DFT results

Calculations on In3 Rh2 Sc3 in P6̄2m with MS2 yield an average volume per atom of 19.5 Å3/atom.
Calculations on Ca1 Ru2 Zr2 in I4/mmm with PET-OMat-S (machine-learned potential) yield an average volume per atom of 22.3 Å3/atom.